Simulation summary

According to r2SCAN meta-GGA, La2ScAl in P21/m has a ρλ along the worst axis of 32.6 ×10⁻¹⁶ Ω m².

According to r2SCAN meta-GGA, Ti5Cr7 in P-3m1 has a ρλ along the worst axis of 38.5 ×10⁻¹⁶ Ω m².